trigonal RuLiF6 (No. 149)
functional: SCAN
largest atomic spin magnetic moment: 2.174 μ_B

monoclinic SiGe3N4 (No. 6)
functional: AFQMC
cohesive energy Ec: 4.794 eV per atom